Crystal	Case	Functional	Density of states within about 0.4 eV of the Fermi energy [states/eV per atom]
hP12-WB$_2$	Sn$_{W}$ center, 1/16 substitution	r²SCAN	0.274